RPBE predicts that the (101) facet of BaSi (Pnma, no. 62) has a ΔE_N (RPBE) of -0.97 eV. PBEsol gives Tl2Sr3Pb2F12 (C2/m, no. 12) a magnetization M of 0.00 μB per atom. r²SCAN gives Cs2Li3InO4 (P42/nnm, no. 134) a ΔE_f of -1.73 eV atom⁻¹. HSE (33% exact exchange) defect energies in mass action predicts that phosphorus-doped ZnTe (10^18.8 cm⁻³) codoped with sulfur (10^17.5 cm⁻³) and grown at T = 1000 °C with anion share 0.1 has a common logarithm of the number of holes per cubic centimeter of 18.79, a common logarithm of the compensating charge per cubic centimetre of 17.06 and a dopant chemical potential relative to saturation of -0.427 eV. r²SCAN gives KBaCaPt (P3m1, no. 156) a magnetization M of 0.00 μB per atom. PBE predicts that the (101) surface of CsCu2S2 (I4/mmm) has a work function Φ of 4.43 eV. r²SCAN predicts that InZr2SbO8 (C2/m, no. 12) has a hydrogenic acceptor binding energy of 135.88 meV, an acceptor Bohr radius of 3.0 Å, an ionisation energy of a hydrogen-like donor of 20.88 meV, a donor Bohr radius of 18.0 Å and an effective static dielectric constant seen by a point charge of 19.0. PBE gives the (311) surface of Mg2Pb (Fm-3m) a work function Φ of 3.97 eV. PBE gives AcO (Fm-3m, no. 225) a mass density of 10.35 g/cm³, a formation energy with respect to competing phases of 201 meV/atom, a cohesive energy (E_coh) of 5.96 eV atom⁻¹ and an electronic DOS g(E_F) of 0.52 per eV per atom. r²SCAN gives Tl2Cu9Se6 (P21/m, no. 11) a mass density of 7.16 g/cm³, a formation energy with respect to competing phases of 13 meV/atom, a cohesive energy (E_coh) of 3.43 eV atom⁻¹ and an electronic DOS g(E_F) of 0.35 per eV per atom. G0W0 from r2SCAN predicts that RbMgBO3 (P213) has a smallest direct energy gap from single-shot GW with r²SCAN orbitals and eigenvalues of 7.98 eV and a r2SCAN-based G0W0 direct–fundamental gap difference of 0.16 eV. HSE06 gives ilmenite-type MgSnO3 (R-3) a calculated minimum direct energy gap of 4.77 eV.